DFT results

| Crystal | Symmetry | Case | Method | Remark | Result |
|---|---|---|---|---|---|
| Al_Hf point defect close to the interface of amorphous HfO2 on amorphous SiO2 | - | 0.2 Å into the amorphous HfO2 from interface 2, at a site bonded to 7 O | HSE06 | one site in one model; the glass itself may hold the carrier; not converged with the cell's size; this method missed its lab check | E(0/-1) − E_V, with E_V of amorphous HfO2 0.81 eV; E_c − E(0/-1), amorphous HfO2 4.74 eV; E(0/-1) − E_V, with E_V of amorphous SiO2 1.28 eV; E_c − E(0/-1), amorphous SiO2 6.20 eV |
| aminated monoclinic HfO2(001), with 3.8 bridging NH2 and 3.8 bridging OH per nm² | - | surface Hf atom (bonded to 6 O and N, and to F of the adsorbate; 1.4 Å below the adsorbate-free surface's top heavy atom) beside reacted XeF2 (split into Xe (with no bond to the surface) and 2 × F (on Hf)), coverage 0.95 per nm² | HSE06 ΔSCF on r2SCAN+rVV10 geometries | its lab check passed, but had no case like this; the surface is metastable, as it has a lower form; other products may be lower; less sure for a transition metal in a compound | ΔBE(Hf 4f7/2) vs. the substrate peak 0.22 eV |
| 2D SiGeTe2 (SnS prototype), top Si+Te, bottom Ge+Te | - | in a form with the polar displacement along the diagonal, on its own relaxed lattice | r2SCAN+rVV10 | not checked against measurements; the gap closes away from the polar form, so it's sensitive to the k-mesh; the gap closes, so it's sensitive to the k-mesh | energy difference ΔE relative to the polar phase 31.46 meV per 4-atom cell |
| amorphous In-Ga-Zn oxide (In:Ga:Zn = 2:3:1) | - | Ga atom (bonded to 4 O; 3.06 Å from the defect) at an O vacancy holding two H (charge 0; as two H on metals; the missing O was bonded to 1 In, 2 Ga and 1 Zn; nearest metals Ga at 2.0 Å, Ga at 2.2 Å, In at 2.3 Å, Zn at 2.8 Å and Ga at 3.4 Å) | LAK on r2SCAN geometries | such values missed their lab check; a learned potential made the glass | C_Q(⁷¹Ga) -14.1 MHz |
| pristine Rh(111) | - | band of the antisymmetric Hf-Cl stretch of Cl bonded to Hf and Rh (one mode per cell) at the reacting site after the step HfCl4 → HfCl3* + Cl*, 1.0 nm² cell | r2SCAN+rVV10 | not checked against measurements; noisy force constants; the product may have lower forms | integrated IR absorption intensity per cell, polarised along the surface normal 0.6 km/mol |
| C | Fd-3m, #227 | N_{C}–S_{C}, charge 0, spin 1/2, about Cs symmetry, nucleus: N with 3 C at 1.44 to 1.45 Å, part of the defect, 2.13 Å from the atom with the most spin | HSE06 | this charge is never the stable one | nitrogen-14 hyperfine interaction tensor eigenvalue closest to zero 0.12 MHz; ¹⁴N HFC principal value A_ii (second largest in magnitude) -0.45 MHz; ¹⁴N HFC tensor principal value of greatest magnitude 1.66 MHz; core spin-polarisation contribution to the ¹⁴N Fermi contact term -0.60 MHz |
| Ta(NtBu)(NEt2)3 adsorbed on bare GaN(10-10) | - | coverage 0.55 per nm², intact | r2SCAN+rVV10 | partly dissociated, with a bond stretched by over 18% | E_def(surface) 1.00 eV; E_def(adsorbate) 4.21 eV; interaction energy between the deformed adsorbate and the deformed surface -8.88 eV; nonlocal dispersion contribution to the adsorption energy -1.45 eV |
| amorphous HfO2 between TaN(001) electrodes with 4.8 more O per nm² | - | Hf atom (bonded to 5 O at 2.01 to 2.07 Å; bonded to the added O; 2.8 Å into the amorphous HfO2 from the electrode's outer plane) at O on N's site (0.9 Å outside the electrode's outer plane) in a stack | r2SCAN ΔSCF | atoms' shifts narrowly missed their lab check; one small model of the interface; the stack has a lower, rebuilt form; a final state screened by an electron from the metal, up to 1 eV under the poorly screened one; the oxide's binding energies are probably too high | Fermi-referenced Hf 4f binding energy of the solid minus the vacuum-referenced value for HfF4 gas -8.41 eV |
| initially bare MgO(100), after replacing 2.8 O per nm² by S | - | reaction O(surface) + 1/2 S2(g) → S(surface) + 1/2 O2(g), 1.41 nm² cell | RPBE//r2SCAN+rVV10 | not checked against measurements | mean differential reaction energy over the range from zero to this coverage 2.00 eV |
| ZrC | Fm-3m | dissolved Ti, rich limits set by the pure elements or spontaneous vacancies, ignoring other compounds | PBEsol on r2SCAN geometries | not checked against measurements | Q_int (equilibrium, Zr-rich, from the most stable site) 8.15 eV; Q_int (equilibrium, C-rich, from the most stable site) 9.12 eV |
| amorphous indium gallium oxide with an atomic In:Ga ratio of 2:1 | - | O atom (bonded to 2 In and 2 Ga at 1.85 to 2.23 Å), defect-free, quenched sample 8 | r2SCAN with semicore states | such values missed their lab check; a learned potential made the glass | ¹⁷O quadrupole coupling C_Q (eQV_zz/h) 2.85 MHz |
| wurtzite AlN | P63mc | Ge on Al's site next to a vacancy of N, net spin 1 μB at charge +1 and 0 μB at charge 0 | DD-r2SCAN | such barriers missed their lab check, and real ones can be far lower | classical electron-capture energy barrier from the crossing of the configuration-coordinate curves, initial charge +1 0.96 eV; Marcus barrier for electron capture in charge state +1 0.91 eV |